DFT results

We ran DFT-PBEsol on rhombohedral Li₈Pb₃ in R3̄m (r2SCAN lattice parameters and atomic positions) and found that its product ρλ of resistivity and mean free path (constant mean free path, along a) is 19.3 ×10⁻¹⁶ Ω m², its product ρλ of resistivity and mean free path (constant mean free path, along c) is 42.9 ×10⁻¹⁶ Ω m² and its product ρλ of resistivity and mean free path (constant mean free path, from the conductivity's mean over directions) is 23.7 ×10⁻¹⁶ Ω m².

When SrNiGe in Pnma (r2SCAN structure, axes b < a < c) is calculated with DFT-r2SCAN, the product ρλ of resistivity and mean free path (constant mean free path, along a) is 52.8 ×10⁻¹⁶ Ω m², the product ρλ of resistivity and mean free path (constant mean free path, along b) is 19.2 ×10⁻¹⁶ Ω m², the product ρλ of resistivity and mean free path (constant mean free path, along c) is 23.0 ×10⁻¹⁶ Ω m² and the product ρλ of resistivity and mean free path (constant mean free path, from the conductivity's mean over directions) is 26.2 ×10⁻¹⁶ Ω m².

We ran DFT-PBEsol on tetragonal Nb₃Si in I4̄ (r2SCAN lattice parameters and atomic positions) and found that its product ρλ of resistivity and mean free path (constant mean free path, along a) is 29.8 ×10⁻¹⁶ Ω m², its product ρλ of resistivity and mean free path (constant mean free path, along c) is 37.6 ×10⁻¹⁶ Ω m² and its product ρλ of resistivity and mean free path (constant mean free path, from the conductivity's mean over directions) is 32.0 ×10⁻¹⁶ Ω m².

When hexagonal Sc₂Ru₁₂P₇ in P6̄ (r2SCAN lattice parameters and atomic positions) is calculated with DFT-r2SCAN, the product ρλ of resistivity and mean free path (constant mean free path, along a) is 51.0 ×10⁻¹⁶ Ω m², the product ρλ of resistivity and mean free path (constant mean free path, along c) is 14.0 ×10⁻¹⁶ Ω m² and the product ρλ of resistivity and mean free path (constant mean free path, from the conductivity's mean over directions) is 27.1 ×10⁻¹⁶ Ω m².

When trigonal Li₇Pb₂ in P3̄m1 (r2SCAN lattice parameters and atomic positions) is calculated with DFT-HSE06, the product ρλ of resistivity and mean free path (constant mean free path, along a) is 20.2 ×10⁻¹⁶ Ω m², the product ρλ of resistivity and mean free path (constant mean free path, along c) is 42.3 ×10⁻¹⁶ Ω m² and the product ρλ of resistivity and mean free path (constant mean free path, from the conductivity's mean over directions) is 24.4 ×10⁻¹⁶ Ω m².

We ran LAK on cubic Li₂CdSn in Fm3̄m (r2SCAN lattice parameters and atomic positions) (remark: the lattice has imaginary phonons at 295 K in one or more functionals) and found that its product ρλ of resistivity and mean free path (constant mean free path) is 13.1 ×10⁻¹⁶ Ω m².

When CsCl-type YRh (r2SCAN lattice parameters and atomic positions) is calculated with LAK, the product ρλ of resistivity and mean free path (constant mean free path) is 14.7 ×10⁻¹⁶ Ω m².

We ran DFT-PBEsol on tetragonal Zr₄NiP in P4/mcc (r2SCAN lattice parameters and atomic positions) and found that its product ρλ of resistivity and mean free path (constant mean free path, along a) is 19.7 ×10⁻¹⁶ Ω m², its product ρλ of resistivity and mean free path (constant mean free path, along c) is 14.9 ×10⁻¹⁶ Ω m² and its product ρλ of resistivity and mean free path (constant mean free path, from the conductivity's mean over directions) is 17.8 ×10⁻¹⁶ Ω m².